rhombohedral LaAlO3, oxygen–aluminum divacancy (v(O)–v(Al)) by hybrid DFT (HSE06) (remark: the host may rearrange around v_Al–v_O(+2)) => net spin moment (charge +2) 1 μB
Ba4PtTi2O10 [Cmce], missing oxygen atom, at (0, 0.23, 0.35), Wyckoff 8f by r2SCAN with HSE06 band edges (remark: further charges may be stable) => transition level above valence band (+2/+1) 2.30 eV, transition level below conduction band (+2/+1) 1.41 eV, transition level above valence band (+1/0) 2.36 eV, transition level below conduction band (+1/0) 1.35 eV